DFT results

- Hf₂NbSi₈Ti [C222, #21], neutral niobium-on-hafnium antisite defect, 36 atoms per supercell, pure elements as reference: r2SCAN+SOC (remark: doubtful: it includes the strain energy of another functional's geometry) formation energy E_f -0.18 eV
- Al₄InP₄Sb [R3m, #160], neutral missing antimony atom, 40-atom host supercell: optB86b-vdW cell spin magnetic moment 1.001 Bohr magnetons, largest atomic spin magnetic moment 0.222 Bohr magnetons